single Mo atom adsorbed at a close-packed step of Cu(100) by r2SCAN+rVV10 (remark: this method missed its lab check on metal adatoms; one such structure, met by chance) => adsorption energy of the atom from vacuum, after it has incorporated into or reconstructed the surface -3.580 eV